{"compound": "YB6(110)/Pd5B2(11-1) interface", "method": "r2SCAN+rVV10", "interface separation energy [J/m^2]": 2.97, "shortest distance across the interface [Å]": 1.83, "Φ(YB6) − Φ(Pd5B2) [eV]": 0.606}
{"compound": "Fm-3m NaCl(100) on P4/nmm PrOCl(001)", "method": "r2SCAN+rVV10", "interface separation energy [J/m^2]": 0.484, "shortest distance across the interface [Å]": 2.64, "interfacial dipole energy [eV]": -1.08}
{"compound": "NbB(001)/Ru7B3(11-20) interface", "method": "r2SCAN+rVV10", "interface separation energy [J/m^2]": 5.63, "shortest distance across the interface [Å]": 1.75, "Φ(NbB) − Φ(Ru7B3) [eV]": -1.47}
{"compound": "CaSe(100)/BaZrO3(100) interface", "method": "r2SCAN+rVV10", "interface separation energy [J/m^2]": 1.35, "shortest distance across the interface [Å]": 2.71, "interfacial dipole energy [eV]": 0.866}